Calculated properties

When ZnO in the P63mc structure containing 5.9×10²⁰ fluorine impurities per cubic centimeter on 1.39% of the oxygen lattice positions (periodically doped with neutral impurities, r2SCAN cell parameters from before doping) is calculated with r²SCAN (remark: not checked against measurements), the change from spin-orbit coupling in the Fermi level's depth in the band (undoped host with as many electrons in rigid bands) is 0.000 eV. When the reaction O-H* + Ru(EtCp)2 → O-Ru(EtCp)* + EtCpH (Ru(EtCp)2 = bis(ethylcyclopentadienyl)ruthenium) at a full inhibitor layer of butylphosphonic acid (bound by BuPO3H2 + OH* → PC4H10O3* + H2O; 5.4 per nm²) on amorphous Al<sub>2</sub>O<sub>3</sub> with 7.2 OH per 100 Å² of surface (cell footprint 1.11 nm², gas pressure set to 10 Pa) is calculated with transition-state theory on optB88-vdW//r2SCAN+rVV10 (remark: not checked against measurements; from a constrained structure, not a true saddle; one patch of a glass that a learned potential made; the reference layer relaxed to a lower form; the slab has a lower form; with estimated vibrations), the log10 of the rate constant of the reaction from the adsorbed state in s⁻¹ (250 °C) is -109.1. We ran transition-state theory on rev-vdW-DF2//r2SCAN+rVV10 on the reaction RuO4 → RuO3* + O* at a full inhibitor layer of benzotriazole (bound by benzotriazole → C6H5N3*; 1.9 per nm²), less one molecule per cell, on bare Ru(0001) (1.57 nm² cell, gas at 10 Pa) (remark: not checked against measurements; from a constrained structure, not a true saddle; its electronic state is in doubt; with estimated vibrations) and found that its log10 of the net rate per site in s⁻¹, ignoring competing reactions (150 °C) is 4.3, its log10 of the net rate per site in s⁻¹, ignoring competing reactions (250 °C) is 4.2 and its log10 of the net rate per site in s⁻¹, ignoring competing reactions (350 °C) is 4.1. When an extra Pb atom in fluorosilicate glass (SiOF) with 7% F (averaged over cells with only the lowest-energy site of each counted) is calculated with r²SCAN (remark: not checked against measurements; the glass is a bond-switching model), the transition level above valence band (+2/+1) is 2.43 eV and the transition level above valence band (+1/0) is 4.31 eV.